Calculated properties

- 4H-SiC in P63mc, Si on C's site next to vanadium (V, which isn't a vacancy) on Si's site, 4H polytype, charge +1, C3v symmetry: r2SCAN ⟨d(Si–Si)⟩ over 3 Si neighbors of the defect Si 2.197 Å, total spin magnetic moment 0 μB
- β-silicon nitride in No. 176, silicon self-interstitial (Si_i), charge -3, C3h symmetry: r2SCAN ⟨d(Si–Si)⟩ over 3 Si neighbors of the defect Si 2.341 Å, total spin magnetic moment 1 μB